DFT results

According to Meep, on r²SCAN with the gap of HSE06, beta-lead monoxide has an extinction ratio of the wire-grid polariser at a wavelength of 248 nm of 52.8 dB and an optical transmission through the wire-grid polarizer (WGP) at 248 nm of 41 %.
According to Meep, on r²SCAN with the gap of HSE06, InTi2O5 (C2/m) (gap: HSE06, wavelength: 248, period: 100, width: 30, height: 150) has an extinction ratio of the wire-grid polariser at a wavelength of 248 nm of 34.4 dB and an optical transmission through the wire-grid polarizer (WGP) at 248 nm of 44 %.
According to an index that was given by hand, tetragonal bismuth oxyselenide (#139) (gap: HSE06, wavelength: 248, period: 100, width: 30, height: 150) (remark: a lower bound, with an index that was given by hand) has an extinction ratio of the wire-grid polariser at a wavelength of 248 nm of 66.1 dB.
At the Meep, on r²SCAN level, orthorhombic W2MoB3 (#63) (gap: HSE06, wavelength: 248, period: 100, width: 30, height: 150) shows an extinction ratio of the wire-grid polariser at a wavelength of 248 nm of 40.5 dB and an optical transmission through the wire-grid polarizer (WGP) at 248 nm of 40 %.